Computed values

Formula & Symmetry & Case & Functional & Remark & Result & measured \\
\hline
pyrochlore Lu2Ge2O7 & Fd-3m & - & r²SCAN, of the electrons alone, at long wavelengths & - & optical index n 2.024; birefringence 0.000 & - \\
orthorhombic WLaN$_{3}$(111) surface & Pna2$_{1}$, no. 33 & - & r2SCAN & - & surface energy σ 1.50 J m⁻² & - \\
monoclinic PdMg$_{7}$Ca$_{24}$O$_{32}$ & C2/m, no. 12 & - & PBE0 & - & density ρ 3.55 g cm⁻³; decomposition energy (negative if stable) 96 meV per atom & - \\
hexagonal AgBaC$_{4}$ & P6/mmm, no. 191 & - & r²SCAN+rVV10 & - & density ρ 4.84 g cm⁻³; decomposition energy (negative if stable) 11 meV per atom; cohesion energy 6.20 eV atom⁻¹; DOS at E$_{F}$ 0.31 per eV per atom & - \\
monoclinic B$_{5}$As$_{3}$S$_{3}$(30$\bar{1}$) surface & Cc, no. 9 & - & r²SCAN+rVV10 & may be polar & surface energy σ 1.20 J m⁻² & - \\
monoclinic SrH$_{2}$S$_{4}$ & P2$_{1}$/c, no. 14 & - & rev-vdW-DF2 & - & magnetic moment per atom 0.00 μ_B/atom & - \\
hexagonal RhAc & P6$_{3}$/mmc, no. 194 & - & r2SCAN & - & density ρ 10.08 g cm⁻³; decomposition energy (negative if stable) -95 meV per atom; cohesion energy 5.22 eV atom⁻¹; DOS at E$_{F}$ 0.26 per eV per atom & - \\
rhombohedral TiAlBiSrO$_{6}$ & R3, no. 146 & - & r2SCAN & - & volume per atom 11.7 Å³/atom & - \\
rhombohedral Y$_{2}$Te$_{3}$ & R$\bar{3}$m, no. 166 & - & HSE06 & - & computed energy gap 1.51 eV & - \\
B-Nb2O5 & C2/c & - & DD-RSH-CAM with spin-orbit coupling & - & computed energy gap 4.78 eV & Nb2O5 (phase not stated): band gap 3.4 eV (n-type) \\
rhombohedral Y$_{3}$CsTe$_{4}$(0001) surface & R$\bar{3}$m, no. 166 & - & r²SCAN+rVV10 & - & surface energy σ 0.44 J m⁻² & - \\
orthorhombic WTi$_{3}$SiB$_{7}$ & Cmcm, no. 63 & - & PBEsol & - & density ρ 6.64 g cm⁻³; decomposition energy (negative if stable) 41 meV per atom; DOS at E$_{F}$ 0.17 per eV per atom & - \\
monoclinic Nb$_{4}$TiS$_{4}$ & Cm, no. 8 & - & r2SCAN & - & incompressibility 131 GPa & - \\
Ru4Zn2Si3 & I4/mmm & (001) surface & r2SCAN & - & electron work function 3.99 eV & - \\
cubic Sc2O3 & Ia-3 & - & r2SCAN & - & density ρ 3.85 g cm⁻³; cohesion energy 7.17 eV atom⁻¹ & density 3.88 g/cm³, cohesive energy 7.07 eV per atom (heats of formation) \\
tetragonal Ni$_{2}$LiSi$_{2}$(114) surface & I4/mmm, no. 139 & non-spin-polarized & PBEsol & - & electron work function 4.11 eV & - \\